PBEsol, with independent particles run on Ta5AlSb2 (I4/mcm), gap: HSE06 finished: thickness giving an optical density (OD) of 3 at a wavelength of 193 nm = 43 nm, index of refraction of the film at 193 nm = 2.41, film extinction coefficient at 193 nm = 2.41
r2SCAN run on magnesium silicon nitride(0 0 1) slab (Pna2₁) finished: surface formation energy = 2.15 J/m²
r2SCAN run on DyCo₂B₂(1 1 6) slab (I4/mmm), NSP calculation finished: vacuum work function = 3.72 eV
r²SCAN+rVV10 run on cesium monoantimonide (Pnma) finished: net magnetic moment μ = 0.00 Bohr magnetons per atom
r2SCAN run on Sr₂Rh(1 1 0) slab (I4/mcm) finished: vacuum work function = 2.55 eV
r2SCAN run on NiPd₃Si₄(0 1 1) slab (P2₁/m), NSP calculation finished: vacuum work function = 4.75 eV
r²SCAN+U run on SrCu₂O₃ (Cmmm) finished: phonon mean free path at 50% cumulative lattice thermal conductivity at 300 K (BTE, r2SCAN+U) = 18.8 nm, 4-phonon to total scattering rate ratio τ_4ph⁻¹/τ_tot⁻¹ for heat-carrying modes (phonon BTE, r2SCAN+U, 300 K) = 6.5 %, Δκ_lat/κ_lat on full isotopic enrichment of every element (r2SCAN+U, 300 K) = 0.7 %
phonons alone in r²SCAN, at 300 K run on CaMg (Pm3̄m), spin-orbit: if heavy finished: phonon contribution to the electrical resistivity at 300 K at the r2SCAN level, with any spin-orbit coupling (SOC) correction included = 8.22 μΩ cm, electron mean free path λ at 300 K (r2SCAN, with any SOC correction) = 13.5 nm
r2SCAN run on BiReO₄(1 0 2) slab (Cmcm) finished: surface formation energy = 1.03 J/m²
PBEsol run on ScMoC₂ (P6₃/mmc) finished: mean atomic volume = 10.8 Å³/atom
r2SCAN run on CuNi₈F₂₄ (P1) finished: calculated VBM–CBM gap = 0.00 eV
r²SCANh run on PtGeP₂ (Pbcn) finished: calculated VBM–CBM gap = 0.83 eV